{"compound": "diamond cubic Si", "system": "Sn_Si-Si_i, charge +2, C2v symmetry, atom: the defect's Si, with 9 Si and 1 Sn as neighbours", "method": "r2SCAN", "maximum eigenvalue of the atom's 3×3 on-site Hessian block (all other atoms frozen) [eV/Å²]": 6.51, "middle eigenvalue of the on-site force-constant matrix with all other atoms held fixed [eV/Å²]": 5.60, "minimum principal value of the onsite force-constant tensor Φii (all other atoms clamped) [eV/Å²]": 5.55}
{"compound": "α-Al2O3", "system": "Ge_Al-N_O, q = 0", "method": "r2SCAN", "Bader charge on a single O atom at 2.2 Å from the defect centre [e]": -1.59, "Bader charge on a single Al atom at 2.2 Å from the defect centre [e]": 2.51, "mean Bader charge on 3 O atoms at 2.3 Å from the defect centre [e]": -1.56, "Bader charge on a single Al atom at 2.4 Å from the defect centre [e]": 2.51, "Bader charge on a single Al atom at 2.6 Å from the defect centre [e]": 2.51, "Bader charge on a single O atom at 2.8 Å from the defect centre [e]": -1.68}
{"compound": "a-Si2N2O", "system": "reaction Si-N + HF → Si-F + H-N of one molecule with one Si-N bond, one representative bond, d(Si–N) = 1.75 Å, forming ∠Si–N–Si = 109° and 121°, attacked Si bound to 4 N, leaving N to 3 Si", "method": "PBE0-D3(BJ) on r2SCAN+rVV10 geometries", "remark": "a learned potential made the glass; the attacked bond doesn't fully break", "theoretical Γ-point band gap of the cell at the transition state [eV]": 5.80, "theoretical Γ-point electronic gap of the cell in the reaction's final state [eV]": 5.66}
{"compound": "the reactant complex of the gas-phase ligand exchange Co(CH2CHCH2)(CO)3 + BH3 → CoH(CO)3 + BH2CH2CHCH2", "system": "singlet", "method": "r2SCAN-D4//ωB97X-D3(BJ)", "remark": "not checked against measurements", "enthalpy change from the free reactants at 298 K [kJ/mol]": -67.9}
{"compound": "pristine W(110)", "system": "ordered monolayer of the amine C12H27N (R-NH2 → RNH2*, R = dodecyl), 4.04 molecules/nm², 2 per cell", "method": "r2SCAN+rVV10 on rev-vdW-DF2 geometries", "remark": "this kind of calculation missed its lab check; such changes were mostly too negative", "work function shift ΔΦ on coating [eV]": -2.86}
{"compound": "InGaZnO4 (amorphous, low density, 5.53 g/cm³)", "system": "O atom (bonded to 2 In and 1 Zn; 3.57 Å from the defect) at an O vacancy (charge 0; the missing O was bonded to 2 Ga and 3 Zn; nearest metals Zn at 1.7 Å, Ga at 1.7 Å, Ga at 2.3 Å, Zn at 2.4 Å and Zn at 2.5 Å)", "method": "LAK on r2SCAN geometries", "remark": "such values missed their lab check; a learned potential made the glass", "electric quadrupole coupling constant C_Q of the O-17 nucleus [MHz]": 4.81}
{"compound": "the gas-phase dissociative ionization e⁻ + Ru(OMe)2 → Ru(OMe)⁺ + OCH3 + 2 e⁻", "method": "r2SCAN-D4//ωB97X-D3(BJ)", "remark": "not checked against measurements", "thermochemical threshold at 0 K [eV]": 10.73}
{"compound": "reaction CF3C(O)2CHC(CF3)O* → hfac* + O* on Ru(0001)", "system": "hfac: hexafluoroacetylacetonate", "method": "rev-vdW-DF2", "remark": "this method missed its lab check", "barrier height from the adsorbed reactant to the transition state [eV]": 0.25}